DFT results

## monoclinic VTeSe4 (C2/m, no. 12)
r2SCAN+D3(BJ) results
DOS within ~0.2 eV of EF: 0.235 states/eV per atom
spin polarisation of the electronic states near the Fermi level: 55.03 %
maximum local spin moment: 1.536 μB

## YNiGe3 (Cmmm), (100) surface, 8.1 Å film
HSE06 results
DOS within ~0.2 eV of EF: 0.368 states/eV per atom

## layered perovskite Sr2VO4, (100)-oriented surface, film thickness 9.4 Å
vdW-DF results
DOS within ~0.2 eV of EF: 0.221 states/eV per atom
spin polarisation of the electronic states near the Fermi level: 86.91 %
maximum local spin moment: 1.149 μB

## orthorhombic AgCu5 (Cmmm, no. 65), (100)-oriented surface, film thickness 10.9 Å
HSE06 results
DOS within ~0.2 eV of EF: 0.216 states/eV per atom